Simulation summary

Task: estimate the r2SCAN+rVV10 result for a bilayer of GaSe-type GaInSe2 (Se-Ga-In-Se from the bottom) on GaSe-type GaInSe2 (Se-In-Ga-Se from the bottom) sliding from AbbA BccB to AbbA CaaC stacking (sites lettered from the bottom, anions in capitals) (remark: not checked against measurements).
Answer: sliding barrier per area 1.327 meV/Å², 2D elastic constant C11 of one layer 68.9 N/m and 2D elastic constant C12 of one layer 18.4 N/m